With hybrid DFT (HSE06), we obtain for Mg incorporated on the Al sublattice paired with a H interstitial defect (Mg_Al–H_i) in α-Al2O3 (charge -1, spin 1/2, about C3 symmetry, nucleus: O with 3 Al at 1.82 to 1.91 Å and 1 Mg at 1.99 Å, 2.1 Å from the atom with the most spin, mean of 3 alike) (remark: this charge is never the stable one) a ¹⁷O A-tensor eigenvalue of smallest magnitude of -24.6 MHz, an intermediate-magnitude principal value of the ¹⁷O hyperfine tensor of -24.7 MHz, a ¹⁷O A-tensor eigenvalue of largest magnitude of -49.2 MHz and a core correction A1c to the ¹⁷O Fermi-contact hyperfine coupling of 6.03 MHz.
Calculations on N on O's site next to interstitial Cu in α-quartz SiO2 (space group P3221) (charge -1, spin 1/2, about C1 symmetry, nucleus: O with 2 Si at 1.60 to 1.65 Å, 3.37 Å from the atom with the most spin) with hybrid DFT (HSE06) (remark: this charge is never the stable one) yield a ¹⁷O A-tensor eigenvalue of smallest magnitude of -12.2 MHz, an intermediate-magnitude principal value of the ¹⁷O hyperfine tensor of -12.3 MHz, a ¹⁷O A-tensor eigenvalue of largest magnitude of -20.8 MHz and a core correction A1c to the ¹⁷O Fermi-contact hyperfine coupling of 1.82 MHz.
With hybrid DFT (HSE06), we obtain for interstitial Fe in monoclinic HfO2 (space group P21/c) (charge -1, spin 1/2, about C1 symmetry, nucleus: O with 4 Hf at 2.18 to 2.26 Å and 1 Fe at 2.20 Å, 2.2 Å from the atom with the most spin) a ¹⁷O A-tensor eigenvalue of smallest magnitude of -33.9 MHz, an intermediate-magnitude principal value of the ¹⁷O hyperfine tensor of -34.9 MHz, a ¹⁷O A-tensor eigenvalue of largest magnitude of -51.6 MHz and a core correction A1c to the ¹⁷O Fermi-contact hyperfine coupling of 3.65 MHz.